Simulation summary

crystal  system  theory  remark  0 K thermochemical threshold energy [eV]
the gas-phase dissociative ionization e⁻ + HONO → NO2⁺ + H + 2 e⁻  parent molecule: nitrous acid  CCSD(T)//ωB97X-D3(BJ)  -  12.87
F⁺ fragment ion production via e⁻ + ZrF₂Cl₂ → ZrFCl₂ + F⁺ + 2e⁻ in the gas phase  -  CCSD(T)//ωB97X-D3(BJ)  not checked against measurements  23.92
gas-phase dissociative ionization e⁻ + ZnEt2(py) → ZnEt2⁺ + pyridine + 2 e⁻  py: pyridine  B2GP-PLYP-D3(BJ)//ωB97X-D3(BJ)  not checked against measurements  8.53
the gas-phase dissociative ionization e⁻ + InH2(SMe) → InH2 + SMe⁺ + 2 e⁻  -  ωB97M-V//ωB97X-D3(BJ)  not checked against measurements  12.30
the gas-phase dissociative electron attachment e⁻ + MgH(iPr) → MgH + iPr⁻  -  B2GP-PLYP-D3(BJ)//ωB97X-D3(BJ)  not checked against measurements  2.47
gas-phase ion-pair formation e⁻ + AlMe(dmae) → Al(dmae)⁺ + CH3⁻ + e⁻  dmae: 2-dimethylaminoethoxo  B2GP-PLYP-D3(BJ)//ωB97X-D3(BJ)  not checked against measurements  8.51
gas-phase dissociative ionization e⁻ + Hf(iPr)Cl3 → Hf(iPr)Cl2 + Cl⁺ + 2 e⁻  -  r²SCAN-D4//ωB97X-D3(BJ)  not checked against measurements  18.49
the gas-phase dissociative ionization e⁻ + CF3CH2CF3 → CF3CH2CF2⁺ + F + 2 e⁻  parent molecule: 1,1,1,3,3,3-hexafluoropropane  B2GP-PLYP-D3(BJ)//ωB97X-D3(BJ)  this method's mean absolute error is over its lab check's limit  13.54
Ge(NH₂)₃⁺ formation from gas-phase GeCl(NH₂)₃ (e⁻ + GeCl(NH₂)₃ → Ge(NH₂)₃⁺ + Cl + 2e⁻)  -  B2GP-PLYP-D3(BJ)//ωB97X-D3(BJ)  not checked against measurements  10.25
gas-phase dissociative electron attachment e⁻ + InMe2(OiPr) → InMe2 + OiPr⁻  -  CCSD(T)//ωB97X-D3(BJ)  not checked against measurements  1.78
gas-phase dissociative electron attachment e⁻ + GeMe2(vinyl) → GeMe2 + C2H3⁻  -  CCSD(T)//ωB97X-D3(BJ)  not checked against measurements; a structure keeps a stray imaginary mode  1.81
gas-phase dissociative electron attachment e⁻ + Si(OH)(OMe)3 → Si(OH)(OMe)2 + OCH3⁻  -  PBE0-D3(BJ)//ωB97X-D3(BJ)  not checked against measurements  3.63
reaction SnI₄(g) + e⁻ → SnI₃⁺(g) + I⁻(g) + e⁻  -  B2GP-PLYP-D3(BJ)//ωB97X-D3(BJ)  not checked against measurements  7.02
gas-phase CO⁺ formation via e⁻ + Mo(CO)₂ → Mo(CO) + CO⁺ + 2e⁻  -  ωB97M-V//ωB97X-D3(BJ)  not checked against measurements; a ground state's spin is unsure  15.81
gas-phase electron-impact dissociative ionization e + CHF=CF → C₂HF⁺ + F + 2e  parent molecule: 1,2-difluorovinyl radical  ωB97M-V//ωB97X-D3(BJ)  not checked against measurements  13.35
gas-phase dissociative ionization e⁻ + cyclohexene → C6H9⁺ (SMILES [CH]1C=CCCC1) + H + 2 e⁻  -  r²SCAN-D4//ωB97X-D3(BJ)  -  10.30
the gas-phase dissociative ionization e⁻ + ZnHF → ZnH⁺ + F + 2 e⁻  -  r²SCAN-D4//ωB97X-D3(BJ)  not checked against measurements  13.55
gas-phase dissociative electron attachment e⁻ + MoCl2(NCMe)2 → MoCl2(NCMe)⁻ + MeCN  NCMe: acetonitrile  B2GP-PLYP-D3(BJ)//ωB97X-D3(BJ)  not checked against measurements; a ground state's spin is unsure  -0.98
reaction TaO₂Cl(g) + e⁻ → TaO₂⁺(g) + Cl⁻(g) + e⁻  -  PBE0-D3(BJ)//ωB97X-D3(BJ)  not checked against measurements  9.71
the gas-phase dissociative electron attachment e⁻ + SiF2(OtBu) → SiF2 + OtBu⁻  -  PBE0-D3(BJ)//ωB97X-D3(BJ)  not checked against measurements  1.30
gas-phase dissociative attachment (e + Al(OH)₃ → OH + Al(OH)₂⁻)  -  r²SCAN-D4//ωB97X-D3(BJ)  not checked against measurements  4.06
the gas-phase dissociative electron attachment e⁻ + In(MeCp)Me → In(MeCp) + CH3⁻  -  r²SCAN-D4//ωB97X-D3(BJ)  not checked against measurements  0.35
dissociative electron attachment to gas-phase CrO₂Br yielding CrOBr⁻ + O  -  B2GP-PLYP-D3(BJ)//ωB97X-D3(BJ)  not checked against measurements; spin-contaminated  3.46
gas-phase dissociative electron attachment e⁻ + PGMEA → CH3OCH2C(CH3)OC(O)CH3 + H⁻  parent molecule: 1-methoxy-2-propyl acetate  ωB97M-V//ωB97X-D3(BJ)  not checked against measurements  3.40
gas-phase dissociative ionization e⁻ + PH2(NHMe) → PH2 + NHMe⁺ (rearranged) + 2 e⁻  -  ωB97M-V//ωB97X-D3(BJ)  not checked against measurements  9.03
reaction POF₃(g) + e⁻ → PF₃⁺(g) + O⁻(g) + e⁻  -  PBE0-D3(BJ)//ωB97X-D3(BJ)  not checked against measurements  15.29
dissociation of an isolated CrOF₄ molecule into CrOF₃ and F⁻ upon capture of a free electron  -  PBE0-D3(BJ)//ωB97X-D3(BJ)  not checked against measurements; the double hybrid and the other functionals disagree  -1.72
WCl₃Br⁺ formation from gas-phase WCl₄Br (e⁻ + WCl₄Br → WCl₃Br⁺ + Cl + 2e⁻)  -  ωB97M-V//ωB97X-D3(BJ)  not checked against measurements  10.81
the gas-phase dissociative ionization e⁻ + Co(O)H2 → CoH2 + O⁺ + 2 e⁻  -  CCSD(T)//ωB97X-D3(BJ)  not checked against measurements; a large triples correction; spin-contaminated; a species has a lower, rearranged form; the neutral has a lower form  16.84
dissociation of an isolated PtCl₄ molecule into PtCl₃ and Cl⁻ upon capture of a free electron  -  PBE0-D3(BJ)//ωB97X-D3(BJ)  not checked against measurements  -1.57
gas-phase ion-pair formation e⁻ + Rh(acac)(C2H4)2 → Rh(C2H4)2⁺ + acac⁻ + e⁻  acac: acetylacetonato  r²SCAN-D4//ωB97X-D3(BJ)  not checked against measurements; a ground state's spin is unsure  7.99
the gas-phase dissociative ionization e⁻ + Rh(EtCp)(cod) → Rh(EtCp) + cod⁺ + 2 e⁻  cod: 1,5-cyclooctadiene  PBE0-D3(BJ)//ωB97X-D3(BJ)  not checked against measurements  12.03